Calculated properties

formula, functional, V phonon band center [cm⁻¹], Fe phonon band center [cm⁻¹], Sb phonon band center [cm⁻¹]
cubic VFeSb, r²SCAN, 204, 227, 153